First-principles data

| Compound | Symmetry | System | Method | Remark | Total energy with respect to the Cm-ordered phase [meV/atom] |
|---|---|---|---|---|---|
| Ti2CN | C2/m | - | GFN1-xTB (tight binding) | - | 1.712 |
| triclinic MoVTaO8 | P1, no. 1 | ordered P1 structure with 100% unlike-atom pairs | r²SCAN | doubtful: the cells may differ in a second way, such as a distortion that only some of them made, so their differences needn't come from the stated change | 1.832 |
| Hg2SSe | Pmn21 | - | B3LYP | doubtful: it includes the strain energy of another functional's geometry | -0.850 |
| triclinic ordered NbAs0.75P0.25 | P1, no. 1 | ordered P1 structure with 44% unlike-atom pairs | r2SCAN+D3(BJ)-ATM | doubtful: it includes the strain energy of another functional's geometry | 2.382 |